Task: estimate the rev-vdW-DF2 result for the reaction Al(CH3CH(CH2)CH3)2* + TaCl5* → Al(CH3CH(CH2)CH3)2Cl* + TaCl4* on Al-terminated Al3Ta(110).
Answer: Ta–Cl distance in the transition state, breaking bond 3.09 Å, d(Al–Cl) at the transition state for the incipient bond 2.90 Å, imaginary frequency of the transition state (magnitude, rigid slab) 58 cm⁻¹, q_Bader(ads) at the TS -2.18 e and ZPE difference between transition state and initial state 0.00 eV

Q: What does rev-vdW-DF2 give for the reaction Ta(CH3)3Cl2* + SiH3* → Ta(CH3)3Cl* + SiH3Cl* on Si-terminated TaSi2(10-12) (remark: further bonds break past the saddle)?
A: The Ta–Cl distance in the transition state, breaking bond is 3.98 Å, the d(Cl–Si) at the transition state for the incipient bond is 2.41 Å, the imaginary frequency of the transition state (magnitude, rigid slab) is 75 cm⁻¹, the q_Bader(ads) at the TS is -1.27 e and the ZPE difference between transition state and initial state is -0.04 eV.